bare RuAl(110), C atom (bonded to 2 H and 2 C; one of 2 alike) of intact adsorbed (benzene)(1,3-cyclohexadiene)ruthenium, coverage 1.00 per nm² by r2SCAN ΔSCF on r2SCAN+rVV10 geometries (remark: not checked against measurements; partly dissociated, with a bond stretched by over 18%; at best metastable, as a reacted form is lower; the hole is probably overscreened in this small cell; a charge-transfer final state, so the main line may lie higher) => core-level C 1s binding-energy shift (relative to C bonded to 2 H and 2 C in gaseous Ru(C6H6)(chd), after adding the adsorbate-free surface's work function) 0.47 eV, final-state (screening) part of the C 1s shift (relative to C bonded to 2 H and 2 C in gaseous Ru(C6H6)(chd), after adding the adsorbate-free surface's work function) -1.54 eV